Simulation summary

TiO$_{2}$ glass, reaction Ti-O + H2 → Ti-H + H-O of one molecule with one Ti-O bond, one typical bond, r = 1.92 Å, θ(Ti–O–Ti) = 97°/155° to it, nearest neighbors of attacked Ti: 6 O, of leaving O: 3 Ti / rev-vdW-DF2 on r²SCAN+rVV10 geometries (remark: the same calculation in r2SCAN+rVV10 missed its lab check on reaction energies; a learned potential made the glass; the search is unsure in glasses with a metal; reducing the cations instead may be far more favourable; the attacked bond doesn't fully break) / reaction energy (from the free gas and the empty glass, negative if favourable): 1.37 eV